Calculated properties

Nb₄Co₂PdSe₁₂ (2L)
functional: r2SCAN+rVV10
remark: this method failed a lab check: work of separation
work of adhesion: 0.351 J/m2

hexagonal Zr₅Ge₃ (101̄0)/cubic LiBr (100) stack
functional: r2SCAN+rVV10
remark: this method failed a lab check: work of separation
interfacial work of separation: 0.795 J/m2

Fm-3m KF(100) on R-3m RbHoSe2(10-14)
functional: r2SCAN+rVV10
interfacial work of separation: 0.402 J/m2
shortest interfacial contact distance: 2.19 Å
interface dipole potential step ΔV: -1.68 eV

tetragonal Ba₃SiO₅ (110)/TiO₂ (101) (I4₁/amd) stack
functional: r2SCAN+rVV10
interfacial work of separation: 1.62 J/m2
shortest interfacial contact distance: 1.77 Å
interface dipole potential step ΔV: -3.03 eV

hexagonal MoSe₂ (0001)/orthorhombic Ca₂SnO₄ (010) stack
functional: r2SCAN+rVV10
interfacial work of separation: 0.540 J/m2
shortest interfacial contact distance: 3.21 Å
interface dipole potential step ΔV: 0.761 eV

cubic KBr (110)/cubic CsPbCl₃ (110) stack
functional: r2SCAN+rVV10
interfacial work of separation: 0.332 J/m2
shortest interfacial contact distance: 3.05 Å
interface dipole potential step ΔV: -0.541 eV

cubic ScSe (100)/hexagonal Ti₂GaC (0001) stack
functional: r2SCAN+rVV10
interfacial work of separation: 2.59 J/m2
shortest interfacial contact distance: 2.60 Å
Φ(film) − Φ(substrate): -1.76 eV

P63mc AlN(0001)A on P-3m1 SrMg2N2(0001)
functional: r2SCAN+rVV10
interfacial work of separation: 2.44 J/m2
shortest interfacial contact distance: 1.93 Å
interface dipole potential step ΔV: 0.185 eV

R-3m RbLuSe2(0001) on Pm-3m BaSnO3(100)
functional: r2SCAN+rVV10
interfacial work of separation: 0.718 J/m2
shortest interfacial contact distance: 2.90 Å
interface dipole potential step ΔV: -2.98 eV

cubic CaSe (100)/cubic perovskite RbGeI₃ (110) stack, fit 2
functional: r2SCAN+rVV10
interfacial work of separation: 0.208 J/m2
shortest interfacial contact distance: 3.18 Å
interface dipole potential step ΔV: 0.000314 eV

orthorhombic SrSnO₃ (101)/orthorhombic BiInO₃ (110) stack, fit 3
functional: r2SCAN+rVV10
interfacial work of separation: 1.49 J/m2
shortest interfacial contact distance: 2.00 Å
interface dipole potential step ΔV: -0.122 eV

tetragonal ZrH₂ (101)/tetragonal ZnF₂ (101) stack
functional: r2SCAN+rVV10
remark: this method failed a lab check: work of separation
interfacial work of separation: 1.22 J/m2

tetragonal MnPd (001)/body-centered cubic Li (100) stack
functional: r2SCAN+rVV10
interfacial work of separation: 2.52 J/m2
shortest interfacial contact distance: 2.53 Å
Φ(film) − Φ(substrate): 1.60 eV

cubic LaS (100)/cubic ZnS (100) stack, fit 2
functional: r2SCAN+rVV10
remark: this method failed a lab check: work of separation
interfacial work of separation: 0.949 J/m2

SiO₂ (101) (P4₁2₁2)/trigonal TiS₂ (0001) stack
functional: r2SCAN+rVV10
interfacial work of separation: 0.890 J/m2
shortest interfacial contact distance: 1.64 Å
interface dipole potential step ΔV: 1.56 eV

β-Ta₂N (0001)/hexagonal LaBr₃ (101̄0) stack
functional: r2SCAN+rVV10
remark: this method failed a lab check: work of separation
interfacial work of separation: 0.821 J/m2

P-31m Li2ZrF6(10-10) on Pca21 HfO2(110)
functional: r2SCAN+rVV10
interfacial work of separation: 1.20 J/m2
shortest interfacial contact distance: 1.86 Å
interface dipole potential step ΔV: -0.573 eV

W (110) in contact with WC-terminated W₂C (110)
functional: r2SCAN+rVV10
interfacial work of separation: 5.15 J/m2
effective work of adhesion min(W_sep, 2γ_metal): 5.15 J/m2
θ_c: 71.5 degrees
equilibrium interfacial distance d_0: 1.50 Å

Fdd2 Ag2O3(010) on I41/amd In2S3(001)
functional: r2SCAN+rVV10
interfacial work of separation: 1.50 J/m2
shortest interfacial contact distance: 1.60 Å
interface dipole potential step ΔV: 0.457 eV

orthorhombic BiInO₃ (100)/tetragonal AgAlSe₂ (110) stack
functional: r2SCAN+rVV10
interfacial work of separation: 1.27 J/m2
shortest interfacial contact distance: 1.75 Å
interface dipole potential step ΔV: -0.707 eV

rhombohedral PdCoO₂ (0001)/D03 LaMg₃ (111) stack, fit 4
functional: r2SCAN+rVV10
interfacial work of separation: 4.85 J/m2
shortest interfacial contact distance: 1.98 Å
Φ(film) − Φ(substrate): 4.47 eV

P63mc ZnO(10-10) on Pna21 CdP2(100), fit 3
functional: r2SCAN+rVV10
interfacial work of separation: 1.23 J/m2
shortest interfacial contact distance: 2.21 Å
interface dipole potential step ΔV: 0.246 eV

Pm-3m TbMg(110) on R-3c Ga2O3(01-12)
functional: r2SCAN+rVV10
remark: this method failed a lab check: work of separation
interfacial work of separation: 2.68 J/m2

hexagonal V₂AlC (0001)/rhombohedral InF₃ (011̄2) stack, fit 2
functional: r2SCAN+rVV10
remark: this method failed a lab check: work of separation
interfacial work of separation: 2.33 J/m2